crystal, space group, method, result
HfScY2N4, P2/m, r2SCAN, Y 4d partial density of states at the Fermi level per eV per Y atom 0.23; Sc 3d partial density of states at the Fermi level per eV per Sc atom 0.20; Hf 5d partial density of states at the Fermi level per eV per Hf atom 0.25; N 2p partial density of states at the Fermi level per eV per N atom 0.051
MoW3Se8, P-6m2, r²SCAN+rVV10 shifted to the HSE06 gap, long-wavelength limit of the optical refractive index n_∞ 3.49; ε_inf 12.2; refractive index at 589 nm 4.31; birefringence in the long-wavelength limit 0.690; optical birefringence at 589 nm 1.460; absorption threshold for vertical transitions at α = 1 μm⁻¹ 1.91 eV
Zr2Se2S, C2/c, r2SCAN, enthalpy of formation -1.63 eV/atom
Al2MnU, Cmcm, r2SCAN, worst-axis ρ_0λ 27.2 ×10⁻¹⁶ Ω m²; spin polarisation of the current -5 %
K4NpO2(SO4)2Cl, P2/c, r²SCAN+U, opposite-spin valence band edge below the VBM 1.05 eV; opposite-spin conduction band edge above the CBM 0.28 eV
Y4Sc3, R-3, r2SCAN, mean atoms-in-molecules (AIM) charge on Y 0.53 e; mean atoms-in-molecules (AIM) charge on Sc -0.70 e
Mg4RhPtGe2, P-6m2, r2SCAN, EFG V_zz (Rh) 2.69 ×10²¹ V/m²; asymmetry parameter of the electric field gradient at Rh 0.00
Sc2CS, P6_3/mmc, r2SCAN, interband contribution to ε_2 at 0.5 eV 0.00; interband contribution to ε_2 at 0.75 eV 0.77; interband contribution to ε_2 at 1 eV 5.5; interband contribution to ε_2 at 1.25 eV 5.7; interband contribution to ε_2 at 1.5 eV 5.9; interband contribution to ε_2 at 2 eV 8.7
La6ScIn5, P2/m, r2SCAN, shortest La–La distance 3.29 angstrom; La–In nearest-neighbor distance 3.36 angstrom; Sc–In nearest-neighbor distance 3.37 angstrom
Lu2Na2B2TeO10, P2_1/c, r2SCAN, bulk modulus K 115 GPa
Zn3Ni4Ti2, C2/m, r2SCAN, enthalpy of formation -0.35 eV/atom
PdIrCe2Ge4, Amm2, r2SCAN, volume 20.5 Å^3/atom